Computed values

We ran DFT-PBEsol on iron at the cobalt position (FeCo) (site 1 of 4) in Ta₄Co₆RhCu in Cm (16.7% Fe doping) and found that its unit cell dimension a is 8.344 Å, its b is 4.776 Å, its unit-cell edge length c is 7.700 Å, its mean dopant–neighbour distance over the 12 closest atoms is 2.578 Å and its per-atom volume change ΔV/V0 is 0.464 %.
We ran PET-OMat-S (machine-learned potential) on K₅Sr₂Bi₃ in I4/mmm and found that its B0 is 14 GPa.
When SiGeC₂ in P31m is calculated with MACE-MPA-0+D3(BJ) (machine-learned potential), the V/N is 11.5 A^3/atom.
When a neutral N interstitial in In6GaAlN8 in P3m1 (32-atom cell) is calculated with DFT (LDA), the max. displacement of host atoms is 0.953 Å.
We ran MACE-MPA-0 (machine-learned potential) on arsenic at the selenium position (AsSe) (next to 3 Zr) in ZrMoSe₂Te₂ in P3m1 (1-in-8 replacement) (remark: doubtful: it includes the strain energy of another functional's geometry) and found that its ΔE_sub is 1.67 eV.
We ran DFT-PBE on a neutral interstitial hydrogen atom (Hᵢ) in Hf₃NbO₈ in Pmm2 (vs. pure elements, 24 atoms/cell) and found that its ΔEf is 0.52 eV.
We ran HSE06@PBE on an ultrathin sheet of Al₂PCl in Pmn2₁ (1 ML) and found that its ionization energy is 6.39 eV.
When CuAuSn in I4/mmm is calculated with DFT (LDA), the electronic DOS in a window of about ±0.2 eV centered on the Fermi energy is 0.287 states/eV per atom.
We ran PBE+D3(BJ) on a neutral tellurium vacancy (VTe) (next to 2 Bi) in BiSb₃Te₆ in Cm (30 atoms/cell) (remark: doubtful: the average over energy may be far from the value at the Fermi level itself, and can even change the other way) and found that its electronic DOS in a window of about ±0.4 eV centered on the Fermi energy is 0.243 states/eV per atom.
When Ga₁₃C₂ in R3̄m is calculated with DFT-PBEsol, the ΔHf is 0.25 eV atom⁻¹.
When Mg₃ZnTe₄ in P4̄3m is calculated with HSE06@PBE, the calculated widest gap in the density of states around EF is 2.599 eV and the calculated E_LUMO − E_HOMO is 2.599 eV.
We ran DFT-PBE on Nb4CNS2 in P-3m1 and found that its ΔHf is -0.89 eV atom⁻¹.